PBEsol run on CuAu5Ag2In6Sn2 in Fmm2 finished: mixing energy relative to Au3AgIn3Sn and Cu3AgIn3Sn in the Pmm2 structure = 7.531 meV per atom